Calculated properties

* O_i near the interfaces of the HfO2/SiO2/Si(110) stack, 4.1 Å into the amorphous HfO2 from interface 3, the second interface of SiO2 with HfO2, bonded to 2 Hf + 1 O at charge 0, bonded to 3 Hf at charge -2: HSE06 hybrid DFT (remark: one site in one model; shallow levels aren't counted; the defect moves or rebonds away from this site; its depth differs with its charge) stable charge across the gap of Si -2 e